Simulation summary

AuInAl (P4/nmm) / the Boltzmann equation for a metal (r2SCAN, scaled by Ziman's formula, with PBEsol's spin-orbit correction) / phonon-limited resistivity at 77 K by Ziman's formula in r2SCAN, with any correction for spin-orbit coupling 1.40 μΩ cm
Hf2ReAg (P4/mmm) / the Boltzmann equation for a metal (r2SCAN, scaled by Ziman's formula, with PBEsol's spin-orbit correction) / phonon-limited resistivity at 77 K by Ziman's formula in r2SCAN, with any correction for spin-orbit coupling 6.11 μΩ cm
YHf4N5 (I4/m) / the Boltzmann equation for a metal (r2SCAN, scaled by Ziman's formula, with PBEsol's spin-orbit correction) / phonon-limited resistivity at 77 K by Ziman's formula in r2SCAN, with any correction for spin-orbit coupling 2.28 μΩ cm
NiAuBi2 (P-3m1) / the Boltzmann equation for a metal (r2SCAN, scaled by Ziman's formula, with PBEsol's spin-orbit correction) / phonon-limited resistivity at 77 K by Ziman's formula in r2SCAN, with any correction for spin-orbit coupling 4.45 μΩ cm
LiZr3Te6 (P-31m), spin-orbit: if heavy / the Boltzmann equation for a metal (r2SCAN, scaled by Ziman's formula, with PBEsol's spin-orbit correction) / phonon-limited resistivity at 77 K by Ziman's formula in r2SCAN, with any correction for spin-orbit coupling 16.82 μΩ cm
SrMgZnSn2 (P4/nmm) / the Boltzmann equation for a metal (r2SCAN, scaled by Ziman's formula, with PBEsol's spin-orbit correction) / phonon-limited resistivity at 77 K by Ziman's formula in r2SCAN, with any correction for spin-orbit coupling 4.66 μΩ cm
Pt2In3 (P-3m1) / the Boltzmann equation for a metal (r2SCAN, scaled by Ziman's formula, with PBEsol's spin-orbit correction) / phonon-limited resistivity at 77 K by Ziman's formula in r2SCAN, with any correction for spin-orbit coupling 2.03 μΩ cm
Ta8Mo (I4/mmm) / the Boltzmann equation for a metal (r2SCAN, scaled by Ziman's formula, with PBEsol's spin-orbit correction) / phonon-limited resistivity at 77 K by Ziman's formula in r2SCAN, with any correction for spin-orbit coupling 4.05 μΩ cm
Hf4WN4 (I4/m) / the Boltzmann equation for a metal (r2SCAN, scaled by Ziman's formula, with PBEsol's spin-orbit correction) / phonon-limited resistivity at 77 K by Ziman's formula in r2SCAN, with any correction for spin-orbit coupling 5.86 μΩ cm
HfZr3N4 (R-3m), spin-orbit: if heavy / the Boltzmann equation for a metal (r2SCAN, scaled by Ziman's formula, with PBEsol's spin-orbit correction) / phonon-limited resistivity at 77 K by Ziman's formula in r2SCAN, with any correction for spin-orbit coupling 1.86 μΩ cm
Sc3TaRu4 (I4/mmm) / the Boltzmann equation for a metal (r2SCAN, scaled by Ziman's formula, with PBEsol's spin-orbit correction) / phonon-limited resistivity at 77 K by Ziman's formula in r2SCAN, with any correction for spin-orbit coupling 0.74 μΩ cm
LaTh3N4 (Cmmm) / the Boltzmann equation for a metal (r2SCAN, scaled by Ziman's formula, with PBEsol's spin-orbit correction) / phonon-limited resistivity at 77 K by Ziman's formula in r2SCAN, with any correction for spin-orbit coupling 3.01 μΩ cm
MgHf3N4 (Pm-3m) / the Boltzmann equation for a metal (r2SCAN, scaled by Ziman's formula, with PBEsol's spin-orbit correction) / phonon-limited resistivity at 77 K by Ziman's formula in r2SCAN, with any correction for spin-orbit coupling 2.01 μΩ cm
ScRe2 (Fd-3m) / the Boltzmann equation for a metal (r2SCAN, scaled by Ziman's formula, with PBEsol's spin-orbit correction) / phonon-limited resistivity at 77 K by Ziman's formula in r2SCAN, with any correction for spin-orbit coupling 2.53 μΩ cm
LuPt (Pnma) / the Boltzmann equation for a metal (r2SCAN, scaled by Ziman's formula, with PBEsol's spin-orbit correction) / phonon-limited resistivity at 77 K by Ziman's formula in r2SCAN, with any correction for spin-orbit coupling 5.35 μΩ cm
Ti3Ta2C4 (C2/m) / the Boltzmann equation for a metal (r2SCAN, scaled by Ziman's formula, with PBEsol's spin-orbit correction) / phonon-limited resistivity at 77 K by Ziman's formula in r2SCAN, with any correction for spin-orbit coupling 3.23 μΩ cm
Sc3IrAg2 (P-3m1), spin-orbit: if heavy / the Boltzmann equation for a metal (r2SCAN, scaled by Ziman's formula, with PBEsol's spin-orbit correction) / phonon-limited resistivity at 77 K by Ziman's formula in r2SCAN, with any correction for spin-orbit coupling 5.29 μΩ cm
W2C (tungsten semicarbide) (P-31m) / the Boltzmann equation for a metal (r2SCAN, scaled by Ziman's formula, with PBEsol's spin-orbit correction) / phonon-limited resistivity at 77 K by Ziman's formula in r2SCAN, with any correction for spin-orbit coupling 10.44 μΩ cm
NbW2C2 (R-3m) / the Boltzmann equation for a metal (r2SCAN, scaled by Ziman's formula, with PBEsol's spin-orbit correction) / phonon-limited resistivity at 77 K by Ziman's formula in r2SCAN, with any correction for spin-orbit coupling 4.04 μΩ cm
NbW7 (P4/mmm) / the Boltzmann equation for a metal (r2SCAN, scaled by Ziman's formula, with PBEsol's spin-orbit correction) / phonon-limited resistivity at 77 K by Ziman's formula in r2SCAN, with any correction for spin-orbit coupling 0.81 μΩ cm
Mg3Ir2In2 (R-3m) / the Boltzmann equation for a metal (r2SCAN, scaled by Ziman's formula, with PBEsol's spin-orbit correction) / phonon-limited resistivity at 77 K by Ziman's formula in r2SCAN, with any correction for spin-orbit coupling 5.03 μΩ cm
mitrofanovite Pt3Te4 (R-3m) / the Boltzmann equation for a metal (r2SCAN, scaled by Ziman's formula, with PBEsol's spin-orbit correction) / phonon-limited resistivity at 77 K by Ziman's formula in r2SCAN, with any correction for spin-orbit coupling 4.59 μΩ cm
TaBe2B2 (I4/mmm) / the Boltzmann equation for a metal (r2SCAN, scaled by Ziman's formula, with PBEsol's spin-orbit correction) / phonon-limited resistivity at 77 K by Ziman's formula in r2SCAN, with any correction for spin-orbit coupling 1.00 μΩ cm
Ta2MoB2 (P4/mbm) / the Boltzmann equation for a metal (r2SCAN, scaled by Ziman's formula, with PBEsol's spin-orbit correction) / phonon-limited resistivity at 77 K by Ziman's formula in r2SCAN, with any correction for spin-orbit coupling 2.16 μΩ cm
Ti2SbP (P63/mmc) / the Boltzmann equation for a metal (r2SCAN, scaled by Ziman's formula, with PBEsol's spin-orbit correction) / phonon-limited resistivity at 77 K by Ziman's formula in r2SCAN, with any correction for spin-orbit coupling 3.19 μΩ cm
Sc5Sb4S (I4/mmm) / the Boltzmann equation for a metal (r2SCAN, scaled by Ziman's formula, with PBEsol's spin-orbit correction) / phonon-limited resistivity at 77 K by Ziman's formula in r2SCAN, with any correction for spin-orbit coupling 19.15 μΩ cm
Th2PbC (R-3m) / the Boltzmann equation for a metal (r2SCAN, scaled by Ziman's formula, with PBEsol's spin-orbit correction) / phonon-limited resistivity at 77 K by Ziman's formula in r2SCAN, with any correction for spin-orbit coupling 12.10 μΩ cm
Pd2PtAg (Cmmm) / the Boltzmann equation for a metal (r2SCAN, scaled by Ziman's formula, with PBEsol's spin-orbit correction) / phonon-limited resistivity at 77 K by Ziman's formula in r2SCAN, with any correction for spin-orbit coupling 2.18 μΩ cm
Ta (Im-3m) / the Boltzmann equation for a metal (r2SCAN, scaled by Ziman's formula, with PBEsol's spin-orbit correction) / phonon-limited resistivity at 77 K by Ziman's formula in r2SCAN, with any correction for spin-orbit coupling 2.85 μΩ cm
Sc3HfN4 (Pm-3m) / the Boltzmann equation for a metal (r2SCAN, scaled by Ziman's formula, with PBEsol's spin-orbit correction) / phonon-limited resistivity at 77 K by Ziman's formula in r2SCAN, with any correction for spin-orbit coupling 0.61 μΩ cm
Cs3Au7 (Cmmm) / the Boltzmann equation for a metal (r2SCAN, scaled by Ziman's formula, with PBEsol's spin-orbit correction) / phonon-limited resistivity at 77 K by Ziman's formula in r2SCAN, with any correction for spin-orbit coupling 18.65 μΩ cm
La3PbN (Pm-3m) / the Boltzmann equation for a metal (r2SCAN, scaled by Ziman's formula, with PBEsol's spin-orbit correction) / phonon-limited resistivity at 77 K by Ziman's formula in r2SCAN, with any correction for spin-orbit coupling 8.47 μΩ cm